crystal  symmetry  system  functional  remark  CBM effective mass [m_e]
MgY2SiO6  R-3  -  hybrid DFT (HSE06)  -  1.21
C$_{6}$H$_{12}$N$_{2}$O$_{8}$  P$\bar{1}$, no. 2  P = 6 GPa  rVV10  doubtful  3.12
MoY$_{2}$Sr$_{3}$O$_{9}$  P$\bar{3}$m1, no. 164  constrained to the Ba$_{3}$Y$_{2}$MoO$_{9}$ lattice  r²SCAN-L  -  0.91
K$_{4}$Cs$_{2}$I$_{5}$Br  Amm2, no. 38  [001], [010] shear strain component = +5.4%  hybrid DFT (HSE06)  -  0.37
Cs5CoSO2  P4/mmm  -  PBEsol+SOC  doubtful  0.62
Pb$_{3}$MgS$_{4}$  C2/m, no. 12  under biaxial strain of -1% in the (001) plane  AK13  doubtful  0.38
C$_{5}$H$_{3}$I$_{2}$N  Fmm2, no. 42  -  rVV10  -  0.85
ordered Al$_{1.5}$Ga$_{0.5}$Se$_{3}$  Cm, no. 8  under biaxial strain of +1.5% in the (001) plane  hybrid DFT (HSE06)  doubtful  0.42
LaMoN3  P21/m  -  DFT (r2SCAN)  -  1.03
MoLuN$_{3}$  Ama2, no. 40  -  rSCAN  -  1.05
RbKNaSb  P-6m2  -  revTPSS  -  0.12
BiGaPt$_{2}$Zr$_{2}$  I$\bar{4}$2d, no. 122  ε$_{biax}$ = +2% in the (110) plane, all other strains zero  DFT (r2SCAN)  -  0.82
HgCd$_{5}$SSe$_{5}$  P3m1, no. 156  -  DFT-PBEsol  doubtful: the gap is so narrow that the bands may be inverted  0.03
YAlN2  C2/m  -  DFT (LDA)  -  0.31
ordered Sn$_{0.5}$Si$_{0.5}$O$_{2}$  P312, no. 149  under biaxial strain of -3% in the (0001) plane  SCAN+rVV10  -  0.58
Ga$_{2}$MgSiN$_{4}$  I$\bar{4}$2m, no. 121  -  DFT (r2SCAN)  -  0.27